First-principles data

| Formula | Space group | Theory | Remark | Highest zone-center phonon [cm⁻¹] |
|---|---|---|---|---|
| tetragonal Ag-Al compound Ag5Al2 | I4/mmm | PET-MAD-S 1.6 (machine-learned potential) | without LO-TO splitting | 241 |
| ScV4Ru5 | P4/mmm | MACE-MPA-0 (machine-learned potential) | without LO-TO splitting | 295 |